At the DFT (r2SCAN) level, the rubidium potassium barium phosphide RbKBa2P2 (space group P-4m2, no. 115) (superlattice with 1/1 periodicity) shows an enthalpy of formation of -0.8 eV per atom.
According to MACE-MPA-0 (machine-learned potential), intermetallic CdTiAlGa (space group Pmm2, no. 25) (superlattice with 2/2 periodicity) has an enthalpy of formation of -0.2 eV per atom.
At the MS-PBEl level, AlGaSnBi2 (space group P4/nmm) (1 + 1 superlattice) (remark: doubtful: it includes the strain energy of another functional's geometry) shows an enthalpy of formation of 0.1 eV per atom.
According to HSE06+D3(BJ), AgAuF4 (silver tetrafluoroaurate) (space group Pmmm, no. 47) (superlattice with 1/1 periodicity) (remark: doubtful: it includes the strain energy of another functional's geometry) has an enthalpy of formation of -0.8 eV per atom.
According to MACE-MPA-0 (machine-learned potential), the tantalum molybdenum carbide TaMoC2 (space group P-6m2, no. 187) (superlattice with 3/3 periodicity) has an enthalpy of formation of -0.1 eV per atom.
According to MS-PBEl, intermetallic Ba2Sr3Pd (space group Immm, no. 71) (remark: doubtful: it includes the strain energy of another functional's geometry) has an enthalpy of formation of -0.2 eV per atom.
At the optB88-vdW level, intermetallic AgLaPd2Al2 (space group P-3m1, no. 164) (remark: doubtful: it includes the strain energy of another functional's geometry) shows an enthalpy of formation of -0.7 eV per atom.
At the DFT (r2SCAN) level, InBiAsP (space group R3m, no. 160) (superlattice with 4/4 periodicity) (remark: doubtful: it includes the strain energy of another functional's geometry) shows an enthalpy of formation of 0.1 eV per atom.
At the DFT (PBEsol) level, the lanthanum praseodymium copper oxide LaPrCu2O6 (space group R32, no. 155) (superlattice with 1/1 periodicity) shows an enthalpy of formation of -2.1 eV per atom.
According to hybrid DFT (HSE06), intermetallic WPtRhCo (space group Ama2, no. 40) (superlattice with 1/1 periodicity) (remark: doubtful: it includes the strain energy of another functional's geometry) has an enthalpy of formation of -0.2 eV per atom.
At the OFR2 level, intermetallic Ta6FeRu (space group Amm2, no. 38) (superlattice with 1/1 periodicity) (remark: doubtful: it includes the strain energy of another functional's geometry) shows an enthalpy of formation of -0.1 eV per atom.
According to hybrid DFT (HSE06), BaLi2O2 (space group I41/amd) has an enthalpy of formation of -2.0 eV per atom.